Gd2TiO5 (Pnma) by r²SCAN → enthalpy of formation -3.66 eV atom⁻¹
ZnAl2SiO6 (No. 14) by r²SCAN → theoretical density 4.01 g cm⁻³, signed distance to the hull of all other phases (positive above) 72 meV/atom, atomisation energy per atom 5.90 eV atom⁻¹
Nb6Mn6BeSi4B (No. 189) by r²SCAN → bulk modulus B 152 GPa
NdRu2O5 (No. 15) by r²SCAN → V/N 11.3 Å3/atom
B2As (No. 70) by HSE06 → theoretical band gap 2.32 eV
ScOsO4 (No. 113), transition: Néel by HSE06 fit to orders, Monte Carlo → Néel temperature from HSE06 energy mapping 294 K
In2SnO4 (P21/c) by r2SCAN+rVV10 → enthalpy of formation -1.74 eV atom⁻¹
Lu2VO5 (No. 82) by r2SCAN+U → enthalpy of formation -3.42 eV atom⁻¹
SrHf2CoP4 (No. 12) by r²SCAN → V/N 19.5 Å3/atom
LaZnO2 (No. 129) by r²SCAN → theoretical density 6.75 g cm⁻³, signed distance to the hull of all other phases (positive above) 75 meV/atom, atomisation energy per atom 5.41 eV atom⁻¹, DOS at EF 0.03 per eV per atom
Rh2PtSn (No. 59) by r²SCAN → V/N 15.6 Å3/atom
Ni2Pt3 (No. 71) by r²SCAN → theoretical density 17.11 g cm⁻³, signed distance to the hull of all other phases (positive above) 25 meV/atom, atomisation energy per atom 5.37 eV atom⁻¹, DOS at EF 0.87 per eV per atom